Calculated properties

compound	symmetry	theory	shortest distance from Si to its first shell of neighbours [Å]	longest distance from Si to its first shell of neighbours [Å]
SiO2	P21/c	r²SCAN	1.609	1.614
PbSn4GeSi2	No. 8	r²SCAN	2.420	2.687